DFT results

* Mg5SSe2Te3Zn (No. 6): r2SCAN+D4 (remark: doubtful: it includes the strain energy of another functional's geometry) ΔH_mix relative to Zn6SSe2Te3 (Pm) and Mg6SSe2Te3 (Pm) 20.02 meV atom⁻¹